Simulation summary

AM05 gives neutral interstitial N (Nᵢ) in rhombohedral MoV₃Ta₂ [R3̄m] (24-atom cell, from the pure elements) (remark: doubtful: it includes the strain energy of another functional's geometry) a defect formation energy of -1.3 eV.

vdW-DF-cx predicts that the (001) surface of Ti5VIr6 [Immm] (18.2 Å film) has a DOS within ~0.2 eV of EF of 0.891 states/eV per atom.